amorphous In-Ga-Zn-O (In:Ga:Zn = 5:1:3), O atom (of those within 4 Å) whose 1s level changes most at an O vacancy (charge 0) by LAK with a full core hole on r2SCAN geometries (remark: such values missed their lab check; a learned potential made the glass; some sites may ionize in a larger cell; some sites aren't minima in HSE06) -> O K-edge XAS center-of-mass shift vs. the same atom with no defect (avg. of 21 sites) -0.03 eV, O K-edge absorption centroid shift relative to the same atom without the defect, minimum over 21 sites -0.39 eV, maximum signed shift among 21 sites of the O K-edge NEXAFS centroid from that of the same atom in the defect-free cell 0.21 eV, 1σ scatter of the O K-edge XAS center-of-gravity shift over 21 sites 0.18 eV, 6-site average of the K-edge NEXAFS centroid shift for O bonded to 2 In and 1 Ga, with respect to the same atom in the defect-free cell 0.00 eV, 5-site average of the K-edge NEXAFS centroid shift for O bonded to 3 In and 1 Zn, with respect to the same atom in the defect-free cell -0.08 eV
amorphous In-Ga-Zn-O (In:Ga:Zn = 1:3:2), O atom (of those within 4 Å) whose 1s level changes most at an O vacancy (charge +2) by r2SCAN with half a core hole (remark: such values missed their lab check; a learned potential made the glass; some sites include a lasting rearrangement of the glass) -> O K-edge XAS center-of-mass shift vs. the same atom with no defect (avg. of 33 sites) -0.16 eV, O K-edge absorption centroid shift relative to the same atom without the defect, minimum over 33 sites -0.78 eV, maximum signed shift among 33 sites of the O K-edge NEXAFS centroid from that of the same atom in the defect-free cell 0.47 eV, 1σ scatter of the O K-edge XAS center-of-gravity shift over 33 sites 0.26 eV
Ga₂O₃ with an amorphous structure, hydroxyl's O at interstitial H (charge +1) by r2SCAN with half a core hole (remark: such values missed their lab check; a learned potential made the glass; some sites include a lasting rearrangement of the glass) -> O K-edge XAS center-of-mass shift vs. the same atom with no defect (avg. of 31 sites) 1.25 eV, O K-edge absorption centroid shift relative to the same atom without the defect, minimum over 31 sites 0.74 eV, maximum signed shift among 31 sites of the O K-edge NEXAFS centroid from that of the same atom in the defect-free cell 1.80 eV, 1σ scatter of the O K-edge XAS center-of-gravity shift over 31 sites 0.31 eV, mean change in the first moment of the O K-edge absorption spectrum of each atom on introducing the defect, over the 26 O atoms bonded to 2 Ga 1.31 eV, mean change in the first moment of the O K-edge absorption spectrum of each atom on introducing the defect, over the 5 O atoms bonded to 3 Ga 0.91 eV